{"compound": "MgCd5Te6", "space_group": "P2", "system": "neutral magnesium self-interstitial (Mg_i), 24-atom simulation cell, with respect to the elemental phases", "method": "DFT-LDA", "remark": "doubtful: it includes the strain energy of another functional's geometry", "formation energy [eV]": 1.2}
{"compound": "(010) B5P2AsSb2 surface", "space_group": "Imm2", "system": "6.8 Å thick", "method": "r2SCAN meta-GGA", "mean distance to the nearest neighbour [Å]": 2.019, "distance between the film's outermost nuclei [Å]": 6.105, "shortest distance between two atoms [Å]": 1.885}
{"compound": "PdNiAuIn2", "space_group": "P3m1", "method": "DFT (PBEsol)", "density of states within about 0.2 eV of the Fermi level [states/eV per atom]": 0.472, "shear modulus (Hill average) [GPa]": 40.02, "Young's modulus (Hill average) [GPa]": 108.8, "elastic constant C11 [GPa]": 182.2, "elastic constant C12 [GPa]": 112.0, "elastic constant C13 [GPa]": 78.01}
{"compound": "SrScSb", "space_group": "I4/mmm", "system": "titanium at the scandium position (TiSc), 1/10 substitution", "method": "GAM", "remark": "doubtful: it includes the strain energy of another functional's geometry", "substitution energy [eV]": 0.8}
{"compound": "Ag3SiTe4", "space_group": "I-42m", "method": "DFT (PBEsol)", "density of states within about 0.2 eV of the Fermi level [states/eV per atom]": 0.599, "shear modulus (Hill average) [GPa]": 10.71, "Young's modulus (Hill average) [GPa]": 30.07, "elastic constant C11 [GPa]": 58.77, "elastic constant C12 [GPa]": 47.44, "elastic constant C13 [GPa]": 47.90}
{"compound": "Y2NiZn", "system": "thin film exposing the (110) face, ~10 Å thick, outermost Y replaced by Cu", "method": "DFT (PBEsol)", "work function [eV]": 4.2}
{"compound": "InGaAl3N5", "space_group": "Cm", "system": "Zn substituting for Al (site 2 of 3), 1 in 9", "method": "r2SCAN+rVV10", "theoretical widest gap near the Fermi level [eV]": 2.375, "theoretical gap between filled and empty levels [eV]": 0.000}
{"compound": "C40 CrSi2", "space_group": "P6222", "system": "Te substituting for Si, 1 in 18", "method": "r2SCAN meta-GGA", "net spin moment of the cell [μB]": 2, "largest spin moment on one atom [μB]": 0.672}
{"compound": "(001) VCr3 surface", "space_group": "Cmcm", "system": "4.0 Å thick", "method": "r2SCAN+rVV10", "surface energy [J/m2]": 3.7}
{"compound": "Sr2GeO4", "space_group": "P21/c", "system": "tin at the germanium position (SnGe), 1/4 substitution", "method": "HISS", "theoretical widest gap near the Fermi level [eV]": 5.817, "theoretical gap between filled and empty levels [eV]": 5.817}
{"compound": "VPt3S2Se6", "system": "freestanding sheet", "method": "DFT (PBEsol)", "ionization potential [eV]": 5.0}
{"compound": "ordered AlP0.875As0.125", "space_group": "Pm", "system": "zinc at the aluminum position (ZnAl) (site 7 of 8), 1/32 substitution", "method": "HSE06 hybrid DFT", "theoretical widest gap near the Fermi level [eV]": 2.019, "theoretical gap between filled and empty levels [eV]": 0.000}
{"compound": "(11-20) BaPtTe surface", "space_group": "P63/mmc", "system": "6.9 Å thick", "method": "SevenNet-l3i5 (machine-learned potential)", "surface energy [J/m2]": 0.5}
{"compound": "MoIr3Al2", "space_group": "P4/mmm", "system": "(110) surface, 8.1 Å film", "method": "DFT (PBEsol)", "work function [eV]": 4.9}
{"compound": "(110) NiAlS2 surface", "space_group": "I-42d", "system": "7.3 Å thick", "method": "HSEsol", "remark": "doubtful: this k-mesh is coarse for a metal", "ionization potential [eV]": 6.6}
{"compound": "Cu2FeSnS4", "space_group": "P-42m", "system": "neutral tin self-interstitial (Sn_i), 32-atom supercell", "method": "DFT (PBEsol)", "density of states within about 0.4 eV of the Fermi level [states/eV per atom]": 0.447, "spin polarisation near the Fermi level [%]": -6.54, "net spin moment of the cell [μB]": 1.711, "largest spin moment on one atom [μB]": 3.110}